First-principles data

Q: What does GFN1-xTB (tight binding) give for β-Si3N4 (-2% biaxial strain parallel to (10-10))?
A: The reciprocal of the direction-averaged inverse hole effective mass is 1.726 m_0, the energy relative to the unstrained structure is 10.06 meV per atom and the ⟨σ∥⟩ (tension positive) is -7.236 GPa.

Q: What does GGA-PBEsol give for ordered Ta0.75Nb0.25N (#25) (remark: doubtful: it includes the strain energy of another functional's geometry)?
A: The E_f is -1.37 eV/atom.

Task: estimate the SevenNet-l3i5+D3(BJ) (machine-learned potential) result for the lanthanum lutetium aluminum oxide LaLuAl2O6 (#123).
Answer: elastic stiffness constant C44 132.6 GPa, Poisson's ratio (Voigt–Reuss–Hill average) 0.264, polycrystalline longitudinal elastic wave velocity vl 6.948 km/s, aggregate shear-wave velocity VS 3.936 km/s and elastic-constant Debye temperature TD 598.8 K

Q: What does DFT-LDA give for cubic AlP (+2.25% shear, axes [110] and [001])?
A: The minimum optical phonon frequency ω_min at the Γ point (imaginary modes negative) is 437.6 cm^-1.